Calculated properties

When a substitutional Mg impurity at the Sn site in chalcopyrite SnCdAs2 (1 in 8) is calculated with r2SCAN+rVV10 (remark: doubtful: it includes the strain energy of another functional's geometry), the energy of substitution is 0.5 eV.

We ran mBEEF on a substitutional Zn impurity at the Al site in AlIr7 (Fm-3m, cubic) (1 in 4) (remark: doubtful: it includes the strain energy of another functional's geometry) and found that its energy of substitution is 1.9 eV.